Computed values

Formula  Symmetry  System  Method  Remark  Calculated band-gap energy [eV]
Ti₃Co₃NiPtAl₂  Cm  -  PBEsol+DMFT  -  0.0
Mg₂Ge₃ZnO₆  Pm  -  TPSSh  -  1.9
HfSn₂PtS₈  P3m1  -  B1WC  -  1.7
Ni₂CuSn  Fm3̄m  sheared by +4.5% between the [110] and [001] axes  HSE06  -  0.0
SrPb₂Hf₃O₉  Cmmm  -  BEEF-vdW  -  3.0
TaSi2C3  P3m1  -  r2SCAN+rVV10  -  0.0
Sc₃Au₂In  P4/mmm  -  HSE12s  -  0.0
PbTiS3  Pm-3m  -  PBEsol  -  0.0
CsTlTcFCl₅  Imm2  -  HSE06  doubtful: the run may have ended in a false, metastable or unconverged electronic or spin state  0.0
Cd₃ZnS₄  R3̄m  under 12 GPa pressure  HSE06  -  1.1
Ba₄Ni  Pm3̄m  -  LDA  -  0.0
nickel carbodiimide  P6₃/mmc  keeping the PbCN₂ lattice  HSE06  -  1.4
Mg₂BeCd₂HgS₆  Pm  -  LDA  -  1.4
SrSe₄  C2/c  -  r2SCAN  -  0.7
ScHfRuIn  P4mm  -  HSE06  -  0.0
K₄CuAgSbBi  Cm  uniaxial strain ε = +1.5% along [001]  HSE06  -  1.5
BaSrTiRuO₆  F4̄3m  uniaxial strain ε = +3% along [111]  HSE06  -  0.0
Pt₂NiAuAl₆  P3m1  -  HSE06  -  0.0
C₂₂Br₁₄  C2/m  -  rVV10  -  1.8
Sc₄PtZnAlGa  R3m  -  LDA  -  0.0
SrTiN₂O₈  C2/c  -  HSE06  -  3.8
PtCu₅Al  R3m  -  HSE06  -  0.0
tetraarsenic triselenide  R3̄m  -  HSE06+D3(BJ)  -  0.0
calcium pyrotantalate  Fd3̄m  -2% (001) biaxial strain  HSE06  -  3.7